Simulation summary

With DFT-LDA, we obtain for Ca-Si co-doped wurtzite Al₀.₆₇Sc₀.₃₃N with 8.33% Ca and 8.33% Si on the cation sites (fully relaxed Al₂₄Sc₁₆Si₄Ca₄N₄₈ supercell, one special quasi-random structure) a longitudinal acoustic velocity along c (open circuit) of 8.20 km/s.